Calculated properties

With r2SCAN, we obtain for Co5Te6 (R-3) a density of states within about 0.4 eV of the Fermi level of 0.705 states/eV per atom. With r²SCAN+rVV10, we obtain for a titanium substitutional on iron in FeCo (P-6m2) (1 of 18 replaced) (remark: doubtful) a density of states within about 0.4 eV of the Fermi level of 1.002 states/eV per atom, a spin polarisation near the Fermi level of -71.67 %, a net spin moment of the cell of 76.88 μB and a largest spin moment on one atom of 2.802 μB. With r2SCAN, we obtain for Ga6Pd3NiCa (P-6m2) a density of states within about 0.4 eV of the Fermi level of 0.338 states/eV per atom, an elastic constant C11 of 142.3 GPa, an elastic constant C12 of 96.28 GPa, an elastic constant C13 of 99.68 GPa, an elastic constant C33 of 149.7 GPa and an elastic constant C44 of 45.20 GPa. With PBEsol, we obtain for a manganese substitutional on tantalum in MoWNbTa (Cmm2) (1 of 9 replaced) a density of states within about 0.4 eV of the Fermi level of 0.637 states/eV per atom. Calculations on a palladium substitutional on gold in AuBe12 (I4/mmm) (1 of 4 replaced) with N12 yield a density of states within about 0.4 eV of the Fermi level of 0.214 states/eV per atom. Calculations on pentamagnesium digallide (C2/c) with OFR2 yield a density of states within about 0.4 eV of the Fermi level of 0.320 states/eV per atom. Calculations on a ruthenium substitutional on rhodium in RhV7 (Im-3m) (1 of 4 replaced) with r2SCAN yield a density of states within about 0.4 eV of the Fermi level of 1.216 states/eV per atom. Calculations on an iridium substitutional on ruthenium in AlRuTi4N2 (P-6m2) (1 of 4 replaced) with PBEsol yield a density of states within about 0.4 eV of the Fermi level of 0.541 states/eV per atom.